| formula | case | theory | remark | result |
|---|---|---|---|---|
| Si monovacancy near the interface between SiO2 and Si(110) | Si side of interface 1, 2.9 Å in, site bound to 4 Si | HSE06 | one site in one model; one charge is only metastable; a nearby site is lower; a lower state of another sort isn't counted; this method missed its lab check | defect level (+1/0) above EV of silicon -0.04 eV; EC − Et (+1/0, Si) 1.16 eV; thermodynamic charge-state transition energy (+1/0) measured from the valence band top of amorphous SiO2 3.50 eV; conduction band minimum of amorphous SiO2 minus the (+1/0) charge transition level 3.97 eV |
| Ga2O3 with an amorphous structure | Ga atom (bonded to 4 O at 1.86 to 1.90 Å), sample 1, generated by quenching, no defect introduced | LAK on r2SCAN geometries | such values missed their lab check; a learned potential made the glass | ⁷¹Ga quadrupole coupling constant (C_Q) 14.4 MHz |
| ionizing collision of an electron with a free BBr3 molecule producing BBr2 + Br⁺ + 2e | - | r2SCAN-D4//ωB97X-D3(BJ) | not checked against measurements | thermochemical threshold at 0 K 15.93 eV |
| Si3N4 (amorphous, 4.3 F and 4.3 NH per nm² of surface) | reaction N-H* + HfCp(NMe2)3 → N-Hf(C5H5)(NMe2)2* + HNMe2 (HfCp(NMe2)3 = (cyclopentadienyl)tris(dimethylamido)hafnium), 1.16 nm² supercell, gas pressure 10 Pa | transition-state theory on r2SCAN+rVV10 | not checked against measurements; its edge-sharing tetrahedra may be unusually reactive; one patch of a glass that a learned potential made; other bonds change too; the slab has a lower form | Arrhenius activation energy for desorption of the gaseous product at 250 °C 0.72 eV; log10 of the pre-exponential factor for product desorption in s⁻¹ at 250 °C 19.8; log10 of the desorption rate constant of the gaseous product in s⁻¹ at 250 °C 12.8 |